crystal, space group, case, theory, remark, result
Hf5Te6Se2, "C2/m, No. 12", -, r2SCAN meta-GGA, -, DOS within ~0.4 eV of E_F 0.456 states/eV per atom; mixing enthalpy with respect to C2/m Hf5Te8 and C2/m Hf5Se8 7.549 meV/atom
Ga2Au8Sc(001) slab, "P-1, No. 2", 14.8 Å slab, DFT (PBEsol), -, DOS within ~0.2 eV of E_F 0.339 states/eV per atom
CuHfSc2(110) slab, "P4/mmm, No. 123", 4.4 Å slab, DFT-LDA, -, work function φ 2.85 eV
rhombohedral FeBiO3, -, "P_Bi, 1-in-8 replacement", mBEEF, -, total magnetization of the cell 0.000 μ_B; maximum spin magnetic moment on a single atom 3.997 μ_B
ZrRb2Br6(111) slab, "Fm-3m, No. 225", 18.4 Å slab, DFT (PBEsol), -, calculated min. direct gap 2.709 eV
GaRuSr2, "R3m, No. 160", -, HSE06 hybrid DFT, -, DOS within ~0.4 eV of E_F 0.575 states/eV per atom
MnW2Ti(110) slab, "F-43m, No. 216", 6.5 Å slab, DFT (PBEsol), -, surface formation energy 3.20 J/m²
CaP, "P-62m, No. 189", "Sb_P (site 2 of 2), 1-in-36 replacement", r2SCAN+SOC, doubtful: it includes the strain energy of another functional's geometry, ΔE_sub 0.80 eV
PdCo7, "P-6m2, No. 187", "Vac_Co^{0} (site 3 of 3), 24-atom supercell", r2SCAN+rVV10, -, DOS within ~0.4 eV of E_F 0.794 states/eV per atom; spin polarisation in the vicinity of the Fermi level -68.10 %; total magnetization of the cell 38.16 μ_B; maximum spin magnetic moment on a single atom 2.022 μ_B
Co5Fe(10-10) slab, "P-62m, No. 189", 3.7 Å slab, PBEsol+DMFT, -, maximum long-time d-shell magnetic moment in the paramagnetic phase 1.946 μ_B; max. d-shell μ_inst 2.436 μ_B; quasiparticle mass enhancement 4.370
TaSeTe, P3m1, "sheet, 2 layers", HISS, -, DOS within ~0.2 eV of E_F 0.538 states/eV per atom
MoTi4(100) slab, "I4/m, No. 87", 3.6 Å slab, HSE06 hybrid DFT, doubtful: it includes the strain energy of another functional's geometry, surface formation energy 2.41 J/m²